Q: What does r2SCAN+D3(BJ) give for monoclinic NbMo₃S₄Se₄ in #6?
A: The electronic DOS in a window of about ±0.4 eV centered on the Fermi energy is 0.290 states/eV per atom.

Q: What does hybrid DFT (HSE06) give for trigonal ordered Sn₀.₂₅Si₀.₇₅C in #156?
A: The calculated bandgap is 1.94 eV.

Task: estimate the RPBE result for a (101)-oriented surface of tetragonal NiO (nickel oxide) in #131 (7.3 Å thick layer).
Answer: calculated bandgap 0.00 eV
Measurements on bulk NiO (rocksalt, Fm-3m) find a band gap of 4.2 eV.

Q: What does PBE0 give for a neutral indium monovacancy in trigonal ordered In₀.₂₅Al₀.₇₅N in #156 (simulation box of 32 atoms) (remark: doubtful)?
A: The total magnetic moment per cell is 0.500 Bohr magnetons and the largest on-site spin moment is 0.270 Bohr magnetons.

Q: What does DFT (PBE) give for tetragonal ordered In₀.₂Ga₀.₈ in #125 (remark: doubtful: it includes the strain energy of another functional's geometry)?
A: The ΔEf is 0.07 eV atom⁻¹.

Q: What does DFT (PBE) give for Eu4Cl5F3 in P-43m?
A: The total magnetic moment per atom is 2.33 Bohr magnetons per atom.

Q: What does PBEsol+D3(BJ) give for a neutral Se-on-S antisite in InGaSSe in P-6m2 (32-atom cell, from the pure elements) (remark: doubtful: it includes the strain energy of another functional's geometry)?
A: The formation enthalpy is 0.29 eV.

Task: estimate the PW91 result for the (001) surface of Pt3Au in C2/c (4.6 Å film).
Answer: vacuum work function 5.71 eV